First-principles data

Pd<sub>3</sub>GeSe<sub>5</sub> [R3, rhombohedral]; SevenNet-0 (machine-learned potential) (remark: without LO-TO splitting); maximum zone-center phonon frequency (no LO-TO splitting): 181 cm-1
MgHg<sub>5</sub>Te<sub>6</sub> [P3m1, trigonal], uniaxially strained by +0.5% along [11-20]; DFT (r2SCAN); energy relative to the unstrained structure: 0.079 meV per atom; longitudinal stress in uniaxial tension (+) or compression (−): 0.160 GPa